DFT results

According to rev-vdW-DF2 on r2SCAN+rVV10 geometries, the reaction Zn-O + H2 → Zn-H + H-O of one molecule with one Zn-O bond in a-InGaZnO4 (at one 2.05 Å bond chosen for a low-lying TS, where the attacked Zn has 4 O neighbors and the leaving O has 2 Ga and 2 Zn, at 99°, 113° and 126° to the bond) (remark: not checked against measurements; a learned potential made the glass; the search is unsure in glasses with a metal) has an initial-state energy (molecule next to the bond) referenced to the free gas and the bare glass of -0.02 eV.
At the r2SCAN+rVV10 level, the reaction Sn-O + H2 → Sn-H + H-O of one molecule with one Sn-O bond in a-ZnSnO3 (for one 1.96 Å bond chosen for a low-energy transition state, attacked Sn bonded to 5 O, leaving O bonded to 2 Zn and 1 Sn at 104° and 124° to that bond) (remark: not checked against measurements; a learned potential made the glass; the search is unsure in glasses with a metal; the energy may include a settling of the glass) shows an initial-state energy (molecule next to the bond) referenced to the free gas and the bare glass of 0.66 eV.
At the r2SCAN on r2SCAN+rVV10 geometries level, the reaction Si-Si + H2S → Si-SH + H-Si of one molecule with one Si-Si bond in hydrogenated amorphous silicon-carbon alloy (a-SiC:H) with 42 at.% H (model composition Si40C44H60) (one typical site, d(Si–Si) = 2.31 Å, attacked Si coordination 1 H + 2 C + 1 Si, leaving Si coordination 2 C + 2 Si, angles to the bond at the leaving atom 103°, 113°, 114°) (remark: not checked against measurements; the glass is a bond-switching model) shows an initial-state energy (molecule next to the bond) referenced to the free gas and the bare glass of 0.63 eV.
According to r2SCAN+rVV10, the reaction S-S + CH3OH → S-OCH3 + H-S of one molecule with one S-S bond in a-GeS2 (chosen typical bond 2.05 Å, attacked S 1×S + 1×Ge, leaving S 1×S + 1×Ge at 93° to the bond) (remark: not checked against measurements; a learned potential made the glass) has an initial-state energy (molecule next to the bond) referenced to the free gas and the bare glass of -0.34 eV.
At the PBE0-D3(BJ) on r2SCAN+rVV10 geometries level, the reaction B-N + CH3OH → B-OCH3 + H-N of one molecule with one B-N bond in amorphous SiBCN with 8% H (modelled as Si28B24N54C8H10) (at one 1.51 Å bond picked as typical, with the attacked B bonded to 2 N and 1 C, and the leaving N to 1 B and 2 Si at angles of 124° and 140° to the bond) (remark: not checked against measurements; the glass is a bond-switching model; this glass's gap and easiest reactions may be those of defects) shows an initial-state energy (molecule next to the bond) referenced to the free gas and the bare glass of -0.64 eV.
At the r2SCAN+rVV10 level, the reaction Si-C + H2S → Si-SH + H-C of one molecule with one Si-C bond in a-SiOCN containing 11 at.% H (Si40O40N18C10H14 cell) (one 2.03 Å bond selected for a low-lying TS, attacked Si [1 O, 1 N, 2 C], leaving C [4 Si], angles 99°, 115°, 116° to the bond) (remark: not checked against measurements; the glass is a bond-switching model) shows an initial-state energy (molecule next to the bond) referenced to the free gas and the bare glass of -0.57 eV.
At the PBE0-D3(BJ) on r2SCAN+rVV10 geometries level, the reaction Si-H + NH3 → Si-NH2 + H2 of one molecule with one Si-H bond in amorphous Si:H at 10 at.% H concentration (cell composition H12Si108) (attack on Si at one representative 1.5 Å bond, its nearest-neighbour distances being 1.50 Å to H and 2.30, 2.32 and 2.32 Å to Si, with the outgoing H attached to 1 Si) (remark: not checked against measurements; a learned potential made the glass; other bonds change too; some cells of the glass have a lower form) shows an initial-state energy (molecule next to the bond) referenced to the free gas and the bare glass of -0.57 eV.
At the PBE0-D3(BJ) on r2SCAN+rVV10 geometries level, the reaction Si-O + H2 → Si-H + H-O of one molecule with one Si-O bond in a-ZrSiO4 (a single typical 1.64 Å bond between the attacked Si (bound to 4 O) and the leaving O (bound to 2 Si, bond angle 120°)) (remark: not checked against measurements; a learned potential made the glass; the search is unsure in glasses with a metal) shows an initial-state energy (molecule next to the bond) referenced to the free gas and the bare glass of 0.05 eV.
At the r2SCAN+rVV10 level, the reaction Y-O + H2 → Y-H + H-O of one molecule with one Y-O bond in a-Y2O3 (one bond chosen for a low-lying TS, d(Y–O) = 2.29 Å, ∠Y–O–Y = 104° and 151° from this bond, 6 O on the attacked Y, 3 Y on the leaving O) (remark: not checked against measurements; a learned potential made the glass; the search is unsure in glasses with a metal) shows an initial-state energy (molecule next to the bond) referenced to the free gas and the bare glass of 0.23 eV.
According to r2SCAN+rVV10, the reaction Ge-Ge + H2S → Ge-SH + H-Ge of one molecule with one Ge-Ge bond in a-GeSe (attack on Ge bonded to 2 Se and 1 Ge at one representative 2.72 Å bond, displacing Ge bonded to 2 Se and 2 Ge at 114°, 115° and 127° to the breaking bond) (remark: not checked against measurements; a learned potential made the glass; other bonds change too; includes a lasting rearrangement of the glass) has an initial-state energy (molecule next to the bond) referenced to the free gas and the bare glass of 0.92 eV.
According to PBE0-D3(BJ) on r2SCAN+rVV10 geometries, the reaction Si-C + HBr → Si-Br + H-C of one molecule with one Si-C bond in hydrogen-free silicon oxycarbide glass with 9 atomic percent carbon (simulated as Si42C10O64) (attack at Si bearing 2 O and 2 C, at one 1.88 Å bond selected for a low-energy TS, leaving C attached to 4 Si with its other bonds at 87°, 109° and 139° to this one) (remark: not checked against measurements; the glass is a bond-switching model) has an initial-state energy (molecule next to the bond) referenced to the free gas and the bare glass of -0.48 eV.
At the r2SCAN+rVV10 level, the reaction Ge-Se + H2O → Ge-OH + H-Se of one molecule with one Ge-Se bond in a-GeSe2 (at one 2.4 Å bond picked for a low product, with the attacked Ge bonded to 4 Se, and the leaving Se to 1 Se and 1 Ge at an angle of 108° to the bond) (remark: not checked against measurements; a learned potential made the glass) shows an initial-state energy (molecule next to the bond) referenced to the free gas and the bare glass of -0.21 eV.
According to rev-vdW-DF2 on r2SCAN+rVV10 geometries, the reaction P-O + CH3OH → P-OCH3 + H-O of one molecule with one P-O bond in P-doped silica glass (PSG, atomic P/Si = 1/8, Si32P4O74 supercell) (attack on P in one PO4 unit, breaking a representative 1.56 Å bond to the O that bridges 1 P and 1 Si at 124°) (remark: not checked against measurements; the glass is a bond-switching model) has an initial-state energy (molecule next to the bond) referenced to the free gas and the bare glass of 0.15 eV.
At the rev-vdW-DF2 on r2SCAN+rVV10 geometries level, the reaction Si-O + HCl → Si-Cl + H-O of one molecule with one Si-O bond in amorphous Al2SiO5 (at one 1.61 Å bond picked as typical, with the attacked Si bonded to 4 O, and the leaving O to 2 Si at an angle of 144° to the bond) (remark: not checked against measurements; a learned potential made the glass; other bonds change too; the search is unsure in glasses with a metal; includes a lasting rearrangement of the glass) shows an initial-state energy (molecule next to the bond) referenced to the free gas and the bare glass of -0.26 eV.
At the PBE0-D3(BJ) on r2SCAN+rVV10 geometries level, the reaction Si-N + HCl → Si-Cl + H-N of one molecule with one Si-N bond in amorphous Hf2Si2O5N2 (at one 1.72 Å bond picked as typical, with the attacked Si bonded to 2 O and 2 N, and the leaving N to 3 Si at angles of 109° and 128° to the bond) (remark: not checked against measurements; a learned potential made the glass; other bonds change too; the search is unsure in glasses with a metal) shows an initial-state energy (molecule next to the bond) referenced to the free gas and the bare glass of 1.82 eV.